DFT results

Compound; Space group; System; Method; Remark; Result
Fe2Ni; Cmme; (110) surface, 3.5 Å film; DFT-r2SCAN; -; "electronic density of states near the Fermi level (within about 0.2 eV) 0.645 states/eV per atom; electron spin polarization in an energy window around EF -54.89 %; maximum local spin moment 2.959 μ_B"
W3Mo2; C2/m; -; DFT-PBEsol; -; electronic density of states near the Fermi level (within about 0.2 eV) 0.540 states/eV per atom
HfSi; -; (100)-oriented film, thickness ~14 Å, Zr replacing the outermost Hf atoms; DFT (LDA); -; electronic density of states near the Fermi level (within about 0.2 eV) 0.546 states/eV per atom
layered LiO2Ti; -; -; DFT (LDA); -; "electronic density of states near the Fermi level (within about 0.2 eV) 0.395 states/eV per atom; average Fermi velocity 3.872 10⁵ m/s"
TaW; Cmme; -; r²SCAN+rVV10; -; "electronic density of states near the Fermi level (within about 0.2 eV) 0.685 states/eV per atom; average Fermi velocity 6.015 10⁵ m/s"
Co3Cu2; C2/m; (001) surface, 7.9 Å thick; DFT-PBEsol; -; "electronic density of states near the Fermi level (within about 0.2 eV) 1.056 states/eV per atom; electron spin polarization in an energy window around EF -66.02 %; maximum local spin moment 1.662 μ_B"
hcp Pb; P6_3/mmc; (10-10) surface, 17.9 Å thick; DFT-r2SCAN; doubtful: this method may have relaxed the cell to another structure than the given one; electronic density of states near the Fermi level (within about 0.2 eV) 0.473 states/eV per atom
FeNi2Pt; Pmmm; (110) surface, 8.4 Å thick; DFT (LDA); -; "electronic density of states near the Fermi level (within about 0.2 eV) 1.129 states/eV per atom; electron spin polarization in an energy window around EF -59.93 %; maximum local spin moment 3.014 μ_B"